DFT results

CuPt-ordered In0.5Ga0.5As (R3m, rhombohedral), -1% biaxial strain parallel to (0001) by DFT (PBE) => strain energy per atom 2.007 meV atom⁻¹, average in-plane stress (σxx + σyy)/2 (tensile > 0) -1.190 GPa
Pt8GeSi7 (Pm), -2% uniaxial strain along [001] by SevenNet-l3i5 (machine-learned potential) => strain energy per atom 2.282 meV atom⁻¹, uniaxial stress (+ tensile, − compressive) -2.392 GPa
zirconium platinum germanide ZrPtGe2 (Pmn2_1, orthorhombic), +3% shear, axes [010] and [100] by PET-OMAD-S (machine-learned potential) => strain energy per atom 3.353 meV atom⁻¹, shear stress component 2.064 GPa
hafnium platinum sulfide HfPtS4 (P2/m, monoclinic), (100) in-plane biaxial strain of +2.4%, no out-of-plane cell relaxation by PET-OMat-S+D3(BJ) (machine-learned potential) => strain energy per atom 11.60 meV atom⁻¹, average in-plane stress (σxx + σyy)/2 (tensile > 0) 3.570 GPa
ordered W0.75Mo0.25Se2 (Imm2, orthorhombic), +0.5% biaxial strain parallel to (001) by CHGNet 0.3.0+D3(BJ) (machine-learned potential) => strain energy per atom 0.295 meV atom⁻¹, average in-plane stress (σxx + σyy)/2 (tensile > 0) 0.504 GPa
ordered InTe0.5Se0.25S0.25 (P3m1, trigonal), -1.5% biaxial strain parallel to (0001) by CHGNet 0.3.0+D3(BJ) (machine-learned potential) (remark: doubtful: it relaxed to a cell whose proportions differ from the given one's by over 8%) => strain energy per atom 1.092 meV atom⁻¹, average in-plane stress (σxx + σyy)/2 (tensile > 0) -0.353 GPa
Co4HfZrSi4 (C2/m), -0.75% uniaxial strain along [001] by PET-OMat-S (machine-learned potential) => strain energy per atom 0.535 meV atom⁻¹, uniaxial stress (+ tensile, − compressive) -1.632 GPa
ordered Mg0.6Zn0.4S (Immm, orthorhombic), uniaxial strain ε = -3% along [010] by DFT (PBE) => strain energy per atom 7.089 meV atom⁻¹, uniaxial stress (+ tensile, − compressive) -4.156 GPa
3R-MoSSe (R3m), -1% biaxial strain in the (0001) plane by GFN1-xTB (tight binding) (remark: doubtful: it relaxed to a cell whose proportions differ from the given one's by over 8%) => strain energy per atom 1.974 meV atom⁻¹, average in-plane stress (σxx + σyy)/2 (tensile > 0) -1.738 GPa
CoNi3Si8 (Cmmm), +2% biaxial strain in the (001) plane by GFN1-xTB (tight binding) => strain energy per atom 3.665 meV atom⁻¹, average in-plane stress (σxx + σyy)/2 (tensile > 0) 2.096 GPa
GeSi5 (I-4m2, tetragonal), -2.25% biaxial strain parallel to (001) by DFT (PBE) => strain energy per atom 11.14 meV atom⁻¹, average in-plane stress (σxx + σyy)/2 (tensile > 0) -3.870 GPa
Sn2SO, nanosheet, +2% in-plane biaxial strain by PET-MAD-S 1.6+D3(BJ) (machine-learned potential) => strain energy per atom 3.797 meV atom⁻¹, mean normal membrane stress (tension positive) 0.692 N/m